First-principles data

Formula  System  Method  Remark  Result
As substituting for Si at the (113) twin boundary in C54 TiSi2  most stable site, one solute atom per 0.72 nm², with a the shortest axis and c the longest  DFT-r2SCAN  -  distance between the arsenic solute and its closest silicon neighbor 2.56 Å; distance between the arsenic solute and its closest titanium neighbor 2.65 Å; net Bader charge of the As solute -0.83 e; volume of the Voronoi polyhedron around the As solute 16.6 Å^3
substitution of Si by As at the coherent interface formed by C54 TiSi2(001) and the O-terminated (0001) surface of α-quartz SiO2  most stable site, one solute atom per 0.59 nm², matched at 1:1 surface cells, rotated by 0.1°, SiO2 strained by -2.9% and -3.4%, with a the shortest axis and c the longest  DFT-r2SCAN  an idealized interface, with no sites tried inside the SiO2  distance between the arsenic solute and its closest silicon neighbor 2.59 Å; distance between the arsenic solute and its closest titanium neighbor 2.63 Å; distance between the arsenic solute and its closest oxygen neighbor 3.40 Å; net Bader charge of the As solute -0.89 e; volume of the Voronoi polyhedron around the As solute 19.2 Å^3
As substituting for Si at the (211) twin boundary in C11b WSi2  most stable site, one solute atom per 0.85 nm²  DFT-r2SCAN  -  distance between the arsenic solute and its closest silicon neighbor 2.65 Å; distance between the arsenic solute and its closest tungsten neighbor 2.66 Å; net Bader charge of the As solute -0.38 e; volume of the Voronoi polyhedron around the As solute 15.8 Å^3
As substituting for Si at the coincidence interface of tetragonal WSi2(110) with N-terminated TiN(111)  most stable site, one solute atom per 0.71 nm², matched at 4:9 surface cells, rotated by 0.2°, TiN strained by 1.2% and 0.4%  DFT-r2SCAN  an idealized interface, with no sites tried inside the TiN  distance between the arsenic solute and its closest silicon neighbor 2.61 Å; distance between the arsenic solute and its closest tungsten neighbor 2.63 Å; distance between the arsenic solute and its closest nitrogen neighbor 3.50 Å; net Bader charge of the As solute -0.45 e; volume of the Voronoi polyhedron around the As solute 16.8 Å^3